Q: What does PBE0-D3(BJ)//ωB97X-D3(BJ) give for the gas-phase silylation MoH2(EtCp)2 + SiH4 → MoH2(EtCp)(SiH3) + EtCpH (EtCpH: 1-ethylcyclopentadiene) (remark: not checked against measurements; the saddle lies below the separated products; part of the path wasn't followed, so the barrier may be higher)?
A: The activation enthalpy at 298 K (from separated reactants, triplet path) is 200.2 kJ/mol.

Q: What does ωB97M-V//ωB97X-D3(BJ) give for the gas-phase addition Mo((CH3)3CN)2Cl2 + CH3OH → Mo((CH3)3CNH)((CH3)3CN)(CH3O)Cl2 (remark: not checked against measurements)?
A: The activation enthalpy at 298 K (from separated reactants, singlet path) is 37.7 kJ/mol.

Task: estimate the CCSD(T)//ωB97X-D3(BJ) result for the protolytic elimination of CH₄ from B(CH₃)(OH)₂ + H₂O to form B(OH)₃ in the gas phase (remark: the same calculation in ωB97M-V missed its lab check on activation energies).
Answer: activation enthalpy at 298 K (from separated reactants, singlet path) 155.4 kJ/mol

Task: estimate the ωB97M-V//ωB97X-D3(BJ) result for the gas-phase protolysis Ti(CH3)2Cp2 + HCOOH → Ti(HCOO)(CH3)2Cp + CpH (remark: this method missed its lab check on activation energies; part of the path wasn't followed, so the barrier may be higher).
Answer: activation enthalpy at 298 K (from separated reactants, singlet path) 98.0 kJ/mol

Q: What does ωB97M-V//ωB97X-D3(BJ) give for the gas-phase protolysis MoCp2Cl2 + CH3OH → Mo(CH3O)Cp2Cl + HCl (remark: this method missed its lab check on activation energies)?
A: The activation enthalpy at 298 K (from separated reactants, singlet path) is 91.3 kJ/mol.

Q: What does PW6B95-D3(BJ)//ωB97X-D3(BJ) give for the gas-phase ligand exchange NbH3Cp2 + AlCl3 → NbH2Cp2Cl + AlHCl2 (remark: not checked against measurements; the saddle lies below the separated products)?
A: The activation enthalpy at 298 K (from separated reactants, singlet path) is -15.0 kJ/mol.

Q: What does ωB97M-V//ωB97X-D3(BJ) give for the gas-phase ligand exchange MoH2Cl2 + BH3 → MoH3Cl + BH2Cl (remark: not checked against measurements; the saddle lies below the separated products)?
A: The activation enthalpy at 298 K (from separated reactants, triplet path) is -32.0 kJ/mol.

Task: estimate the r²SCAN-D4//ωB97X-D3(BJ) result for the gas-phase protolysis Ni(CH2CHCH2)Cp + HBr → NiCpBr + CH3CHCH2 (remark: the same calculation in ωB97M-V missed its lab check on activation energies).
Answer: activation enthalpy at 298 K (from separated reactants, singlet path) 35.8 kJ/mol

Task: estimate the PBE0-D3(BJ)//ωB97X-D3(BJ) result for RuOF₄ + SiH₂Cl₂ → Ru(SiH₂ClO)ClF₄ (addition, gas phase) (remark: not checked against measurements; spin-contaminated; part of the path wasn't followed, so the barrier may be higher).
Answer: activation enthalpy at 298 K (from separated reactants, singlet path) 124.3 kJ/mol

Q: What does PW6B95-D3(BJ)//ωB97X-D3(BJ) give for the gas-phase protolysis MoCp2Cl2 + HCOOH → Mo(HCOO)CpCl2 + CpH (remark: the same calculation in ωB97M-V missed its lab check on activation energies)?
A: The activation enthalpy at 298 K (from separated reactants, singlet path) is 141.3 kJ/mol.

Task: estimate the CCSD(T)//ωB97X-D3(BJ) result for the protolytic elimination of HCl from VCl₄ + HI to form VCl₃I in the gas phase (remark: the same calculation in ωB97M-V missed its lab check on activation energies; its basis overbinds saddles with such heavy atoms, so the barrier is probably too low).
Answer: activation enthalpy at 298 K (from separated reactants, doublet path) 65.8 kJ/mol

Task: estimate the ωB97M-V//ωB97X-D3(BJ) result for the gas-phase abstraction ReCl5 + CH3 → ReCl4 + CH3Cl (remark: this method missed its lab check on activation energies; strong spin-orbit coupling is left out).
Answer: activation enthalpy at 298 K (from separated reactants, quartet path) 8.8 kJ/mol

Task: estimate the r²SCAN-D4//ωB97X-D3(BJ) result for the ligand-exchange reaction Mo(C3H5)(C5H5)(CO)2 + SiCl₄ → MoCl(C5H5)(CO)2 + SiCl₃CH₂CHCH₂ in the gas phase (remark: not checked against measurements; part of the path wasn't followed, so the barrier may be higher).
Answer: activation enthalpy at 298 K (from separated reactants, singlet path) 164.5 kJ/mol

Task: estimate the PW6B95-D3(BJ)//ωB97X-D3(BJ) result for the gas-phase oxidative addition Ir(hfac)(CO)2 + N2H4 → Ir(hfac)(NH2)2(CO)2 (hfac: hexafluoroacetylacetonate) (remark: the same calculation in ωB97M-V missed its lab check on activation energies; spin-contaminated).
Answer: activation enthalpy at 298 K (from separated reactants, singlet path) 170.5 kJ/mol